First-principles data

At the HSE06-D3(BJ)//r2SCAN+rVV10 level, a neutral N atom on As's site in GaAs(001)-β2(2×4), clean (cell cross-section 2.55 nm² parallel to the surface) (remark: r2SCAN+rVV10 missed its lab check) shows an E_seg (layer 7 → layer 1), negative if favorable of -0.02 eV, a segregation energy from the seventh atomic layer to the third atomic layer (a fourfold site) (negative if favourable) of -0.57 eV, a segregation energy from the seventh atomic layer to the third atomic layer (a threefold site next to one anion) (negative if favourable) of 0.24 eV and a seventh-to-fifth-layer segregation energy, negative if favorable of -0.29 eV.